formula	method	remark	result
PbHf0.25Ti0.75O3/Ba0.5Sr0.5Zr0.25Ti0.75O3 heterojunction on a (001) SrTiO3 substrate	a dielectric-dependent hybrid + spin-orbit coupling	this method failed a lab check: barrier for electrons	conduction band offset (Ba0.5Sr0.5Zr0.25Ti0.75O3 relative to PbHf0.25Ti0.75O3) -0.044 eV
Si/Si0.84375Ge0.0625Sn0.09375 heterojunction on a (001) Si substrate	HSE06 + spin-orbit coupling	-	conduction band offset (Si0.84375Ge0.0625Sn0.09375 relative to Si) -0.022 eV; valence band offset (Si relative to Si0.84375Ge0.0625Sn0.09375) -0.456 eV; calculated E_g(Si) 1.123 eV; calculated E_g(Si0.84375Ge0.0625Sn0.09375) 0.645 eV
Zn0.5Mg0.5S0.125Se0.875/InAlAs (In fraction 0.0625) heterojunction on a (110) GaAs substrate	HSE06 + spin-orbit coupling	this method failed a lab check: barrier for electrons	conduction band offset (In0.0625Al0.9375As relative to Zn0.5Mg0.5S0.125Se0.875) -0.029 eV
GaAs/ZnMgSe (Zn fraction 0.6875) heterojunction on a (110) GaAs substrate	HSE06 + spin-orbit coupling	this method failed a lab check: barrier for electrons	conduction band offset (Zn0.6875Mg0.3125Se relative to GaAs) 0.124 eV